Calculated properties

Formula, Space group, Functional, Result, experiment
Br6 Ni1 Rb2, Fm-3m, r²SCAN+rVV10, density 4.47 g/cm³; energy above competing phases 30 meV/atom; cohesive energy 2.84 eV/atom, -
Tl2MgSe2, P-3m1, r²SCAN+rVV10, density 7.22 g/cm³; cohesive energy 3.20 eV/atom, -
F7 Ni1 Rb3, P4/mbm, r²SCAN, density 4.06 g/cm³; energy above competing phases 4 meV/atom; cohesive energy 3.75 eV/atom, -
Mn2VS3, P63/mcm, r²SCAN, density 4.26 g/cm³; energy above competing phases 32 meV/atom; cohesive energy 4.49 eV/atom, -
Na1 O6 Sc1 Si2, C2/c, r²SCAN, density 3.21 g/cm³; energy above competing phases -41 meV/atom; cohesive energy 6.31 eV/atom, -
Ba4 Fe3 O12 Sn1, Im-3, r²SCAN, density 6.62 g/cm³; energy above competing phases 58 meV/atom; cohesive energy 5.23 eV/atom; states at Fermi level 0.06 per eV per atom, -
Ga4 Mg1, Immm, PBE, density 5.28 g/cm³; energy above competing phases 39 meV/atom; cohesive energy 2.44 eV/atom; states at Fermi level 0.40 per eV per atom, -
beta-hafnium nitride iodide, -, r²SCAN+rVV10, density 8.57 g/cm³; energy above competing phases 41 meV/atom; cohesive energy 5.95 eV/atom, -
H5 K1 V2, C2/m, r²SCAN, density 2.42 g/cm³; energy above competing phases 146 meV/atom; cohesive energy 2.91 eV/atom, -
C2 Ca1 K2 O6, R-3m, r²SCAN+rVV10, density 2.69 g/cm³; energy above competing phases -18 meV/atom; cohesive energy 5.54 eV/atom, "density 2.61 g/cm³ (bütschliite, X-ray density)"
Br5 Cs2 F1 V2, Amm2, r²SCAN+U, density 4.18 g/cm³; energy above competing phases 33 meV/atom, -
LaPtGeH, I41md, PBE, density 9.61 g/cm³; energy above competing phases 49 meV/atom; cohesive energy 4.76 eV/atom; states at Fermi level 0.60 per eV per atom, -